Simulation summary

r²SCAN run on Sr5MgAg2 in I4/mcm finished: first-neighbor distance r(Ag–Ag) = 2.97 Å, Sr–Ag nearest-neighbor distance = 3.38 Å, Sr–Mg nearest-neighbor distance = 3.71 Å
r²SCAN run on SrCu2(BO3)2 in I4/mcm finished: 11 component of the elastic stiffness tensor in Voigt notation = 297 GPa, 12 component of the elastic stiffness tensor in Voigt notation = 137 GPa, 13 component of the elastic stiffness tensor in Voigt notation = 22.2 GPa, 33 component of the elastic stiffness tensor in Voigt notation = 67.0 GPa, 44 component of the elastic stiffness tensor in Voigt notation = 5.6 GPa, 66 component of the elastic stiffness tensor in Voigt notation = 98.0 GPa